Computed values

r2SCAN on HSE06 geometries gives substitutional vanadium on the Si site neighboring substitutional Ge on the Si site in 4H-carborundum (4H polytype, charge 0, spin 1/2, on the hexagonal site of Si and the quasi-cubic site of Si, about Cs symmetry, nucleus: Si with 4 C at 1.86 to 1.89 Å, 3.09 Å from the atom with the most spin, mean of 2 alike) (remark: the isotropic part lacks core polarization) an isotropic ²⁹Si hyperfine parameter A_iso of -30.1 MHz and an anisotropic part b of the silicon-29 hyperfine interaction (where A∥ = a + 2b) of -1.54 MHz. DD-PBE0 on HSE06 geometries predicts that the Te(Si)–Al(Si) pair in c-elemental silicon (charge 0, spin 1/2, about C3v symmetry, nucleus: Si with 3 Si at 2.34 Å and 1 Te at 2.62 Å, with the most spin, mean of 3 alike) (remark: the cell is far too small for this state; the isotropic part lacks core polarization) has an isotropic ²⁹Si hyperfine parameter A_iso of -9.11 MHz and an anisotropic part b of the silicon-29 hyperfine interaction (where A∥ = a + 2b) of -8.30 MHz.